Computed values

HSE06 gives NiRbPS4 (#140) a theoretical minimum vertical gap between the valence and conduction bands of 3.04 eV and a theoretical E_g^SOC of 2.88 eV.